DFT results

Calculations on cubic ZrPtSi (F4̄3m, no. 216) with r2SCAN meta-GGA yield a G-modulus of 70 GPa and a Young modulus of 183 GPa.

With r2SCAN meta-GGA, we obtain for the (111) surface plane of tetragonal scandium nickel borocarbide (P4/mmm, no. 123) (spin-paired calculation) a work function Φ of 4.49 eV.